monoclinic HfO2, Hf-site Cr, charge -1, spin 3/2, about C1 symmetry, nucleus: O with 3 Hf at 2.07 to 2.12 Å, 2.75 Å from the atom with the most spin by DD-PBE0 on HSE06 geometries → a_iso(¹⁷O) -3.22 MHz, axial component of the ¹⁷O hyperfine tensor, (A∥ − A_iso)/2 -1.10 MHz, ¹⁷O nuclear quadrupole coupling e²Qq/h 2.08 MHz, net unpaired spin inside the atomic Voronoi polyhedron 0.016 electrons
alpha-quartz SiO2 [P3_221], vacancy–vacancy complex (Va_O–Va_O), charge +1, spin 1/2, about C1 symmetry, nucleus: O with 2 Si at 1.61 to 1.64 Å, 1.64 Å from the atom with the most spin, the higher in isotropic coupling's size of 2 such by PBEsol on HSE06 geometries (remark: this charge is never the stable one) → a_iso(¹⁷O) -52.9 MHz, axial component of the ¹⁷O hyperfine tensor, (A∥ − A_iso)/2 -7.43 MHz, ¹⁷O nuclear quadrupole coupling e²Qq/h -5.02 MHz, net unpaired spin inside the atomic Voronoi polyhedron 0.056 electrons